r2SCAN gives orthorhombic SrNiSn₂ (space group Cmcm, No. 63) a B_0 of 64 GPa.

r2SCAN+D4 gives TmBi2O4I (space group P4/mmm) a B_0 of 78 GPa.

r2SCAN predicts that tetragonal Zr₂Cu₂Ga₃ (space group I4/mmm, No. 139) has a B_0 of 113 GPa.

r2SCAN gives orthorhombic NdCu₄Si₂ (space group Cmmm, No. 65) a B_0 of 125 GPa.